DFT results

According to hybrid DFT (HSE06), NiSn [Cmcm, No. 63] has a lowest zone-center optical phonon frequency (negative if imaginary) of 94.64 cm⁻¹.
According to DFT (PBEsol), AgAuAlGaSe4 [I-4, No. 82] (remark: doubtful: the cell and its end members may not have kept one structure) has a ΔH_mix relative to AgAuGa2Se4 (I-4) and AgAuAl2Se4 (I-4) of 1.488 meV atom⁻¹.
At the GFN1-xTB (tight binding) level, InAl4P5 [R3m, No. 160] (remark: without LO-TO splitting) shows a top zone-centre optical mode of 409 cm⁻¹.
At the vdW-DF-cx level, RbKMg2Sb2 [P4mm, No. 99] (remark: doubtful) shows a hole eff. mass (directional harmonic avg.) of 0.516 m0.
According to DFT-LDA, GeSn8C [R3m, No. 160] (remark: doubtful: it includes the strain energy of another functional's geometry) has an E_f of 0.44 eV/atom.
At the HSEsol level, BaSr3Au2O4I2 [Cm, No. 8] shows a calculated band gap of 3.49 eV.
At the DD-r2SCANH level, CaMgS2 [Cmcm, No. 63] shows a calculated band gap of 4.83 eV.
At the MACE-MPA-0 (machine-learned potential) level, Mn8N [Fm-3m] shows a lowest zone-center optical phonon frequency (negative if imaginary) of 67.73 cm⁻¹.
According to DFT (PBEsol), AgErS2 [R-3m, No. 166] (at the lattice parameters of KErS2) has an avg. NN distance r_NN of 2.860 Å and a mean Ag-site bond distance (CN = 6) of 3.058 Å.
According to HSEsol, TaTi5C3 [P31m, No. 157] has a D(E) averaged from about 0.2 eV below to about 0.2 eV above E_F of 0.572 states/eV per atom.
According to TPSS, Sn3Se2Te [P2_1/m, No. 11] (remark: doubtful: it includes the strain energy of another functional's geometry) has an E_f of -0.43 eV/atom.
At the r2SCAN+SOC level, V2TaCrNb2C6 [C2, No. 5] (remark: not the ground state) shows a total magnetic moment per atom of 0.17 μ_B/atom.